Task: estimate the r²SCAN+rVV10 result for the reaction CH3* → CH2* + H* (decomposition of an adsorbed fragment; the group's H moves to a surface As atom that is bonded to its site, and its C atom bonds to a surface In atom that is two bonds from its site) at two bonded surface atoms (In-CH3 and As-H) on otherwise clean InAs(110) surface (A = 1.57 nm² per surface cell).
Answer: transition-state Bader charge of the reacting As atom -0.68 e, transition-state Bader charge of the reacting In atom 0.90 e, transition-state Bader charge of the reacting C atom -0.72 e and transition-state Bader charge of the reacting H atom 0.04 e

Q: What does r²SCAN+rVV10 give for the reaction GeH4(g) → GeH3* + H* (dissociative adsorption; GeH3 goes to the Al atom and H to the As atom) at two bonded surface atoms (bare Al and bare As) on clean (110) AlAs (in-plane supercell area of 1.36 nm²) (remark: charges from the smooth valence density)?
A: The transition-state Bader charge of the reacting arsenic atom is -1.37 e, the transition-state Bader charge of the reacting aluminum atom is 1.93 e, the transition-state Bader charge of the reacting germanium atom is 0.66 e and the transition-state Bader charge of the reacting hydrogen atom is -0.35 e.